Calculated properties

HgNaPS₄ (I4̄, #82) | LDA | mean electron mass 0.39 m_e
Ra2Sn (Fm-3m) | SCAN+rVV10 (remark: doubtful: it includes the strain energy of another functional's geometry) | energy of formation -0.55 eV/atom
aluminium diboride (P6/mmm, #191), Ga at the B position, 1 of 48 replaced | HSE06 | substitution energy 3.62 eV
Gd2OS2 (P21/c), (010) surface, 10.4 Å film | HISS | net moment 2.80 μB/atom
Au₂RbPSe₄ (I222, #23) | GAM | computed band gap 1.38 eV
NbMoO4 (I-4m2), neutral Nb-on-Mo antisite, 30-atom cell, from the pure elements | PBEsol | defect formation energy -2.28 eV
Cu₂CaGeSe₄ (I4̄2m, #121) | PET-MAD-S 1.6 (machine-learned potential) | shear modulus (Hill average) 13.36 GPa | Young's modulus (Hill average) 36.94 GPa | elastic constant C11 83.35 GPa | elastic constant C12 58.81 GPa | elastic constant C13 47.55 GPa | elastic constant C33 47.02 GPa
AgCa₂ (I4/mmm, #139), Au at the Ag position, 1 of 9 replaced | rMS-RPBEl | density of states within about 0.4 eV of the Fermi level 0.797 states/eV per atom
HfBaAsPO₈ (Cm, #8) | HSE06 | energy of formation -2.72 eV/atom
Cr₄Mo₂NbZrC₄ (I4mm, #107) | r2SCAN | energy of formation -0.16 eV/atom
RhOsBaP₂ (I4̄m2, #119) | HSEsol | computed band gap 0.00 eV
SnIn₂SrO₆ (R3̄, #148) | HSE06 | volume 15.5 Å³/atom
BaSrGe2N4 (I-4) | AM05 | volume 15.2 Å³/atom
AgPt₂B(112̄0) slab (R3m, #160), 4.5-Å-thick slab | r2SCAN | computed band gap 0.00 eV
A15 PdV₃ (Pm3̄n, #223) | HSE06 | density of states within about 0.4 eV of the Fermi level 0.901 states/eV per atom
HgAgRbSe₂(010) slab (C2/m, #12), 4.4-Å-thick slab | r2SCAN | surface energy 0.20 J/m2